DFT-r2SCAN gives Bi at the Σ17 (410)[001] symmetric tilt grain boundary in fcc Cu (substituting on the most open Cu site, one solute atom per 0.79 nm²) (remark: this method missed its lab check) a ΔE$_{seg}$ (bulk Cu substitutional reference, negative = exothermic segregation) of -1.74 eV.